First-principles data

## H-terminated Si(100)-(2×1), one H per dimer atom, etch step (*Si)2(*SiH)SiF + HF(g) + NH3(g) → (*Si)2SiF2 + *SiH2 + NH3(g) (HF breaking the Si-Si dimer bond, with NH3 as the proton's relay), in-plane supercell area: 1.18 nm2
HSE06-D3(BJ)//r2SCAN+rVV10 results
remark: r2SCAN+rVV10 missed its lab check on barriers; a higher saddle may lie on the way; the saddle covers only a later part of the step
activation barrier (from the adsorbed state): 0.44 eV
transition-state energy (relative to the separated reactants): -0.46 eV

## amorphous SiO2 with 4.1 OH per nm², reaction O-H* + SiH3Me → O-SiH2Me* + H2 (first ligand exchange), 1.45 nm² cell
HSE06-D3(BJ)//r2SCAN+rVV10 with a CCSD(T) cluster correction results
remark: r2SCAN+rVV10 missed its lab check on barriers; one patch of a glass that a learned potential made
activation barrier (from the adsorbed state): 1.86 eV
transition-state energy (relative to the separated reactants): 1.30 eV
reverse barrier (from the adsorbed products): 2.51 eV
overall barrier (largest rise from any state to a later one, desorption included): 1.86 eV